r2SCAN+SOC run on In2PBi (I-42d), neutral Bi vacancy, 32-atom cell, from the pure elements (remark: doubtful: it includes the strain energy of another functional's geometry) finished: formation enthalpy = 2.25 eV